Calculated properties

LaI [P63/mmc], (11-20) surface, 8.0 Å film
functional: r2SCAN+rVV10
surface energy: 0.77 J/m2